## O diffusion along the Σ7 (321)[-111] symmetric tilt grain boundary in fcc Au
r²SCAN results
remark: this method missed its lab check
segregation energy from its most stable site in bulk Au (negative if bound): -0.38 eV